Calculated properties

We ran rev-vdW-DF2 on a sheet of CuSnO2 (P4mm) (3 layers) (remark: doubtful) and found that its cleavage energy is 0.29 J/m2.
We ran LDA on an isolated sheet of ZrHfSe2Te2 (P2/m, No. 10) (1 monolayer) (remark: doubtful) and found that its DOS within ~0.2 eV of E_F is 0.203 states/eV per atom.